Computed values

According to HSE06, CaMo₂O₇ in P2₁, #4 has a magnetic moment per atom of 0.00 μB/atom.

According to HSE06, Ag₂CdGeTe₂Se₂ in C2, #5 has a computed direct gap Eg^dir of 0.79 eV.

At the r2SCAN+U level, InV₂O₆ in P-1, #2 shows an E_f of -2.26 eV per atom.

At the G₀W₀@r2SCAN (with r2SCAN's spin-orbit coupling added) level, PbTi₂SnW₂O₁₂ in Pc, #7 shows a computed lowest direct energy gap at the G0W0 level including spin–orbit interaction of 3.12 eV and a computed minimum direct gap minus fundamental gap from G0W0 with spin-orbit coupling of 0.01 eV.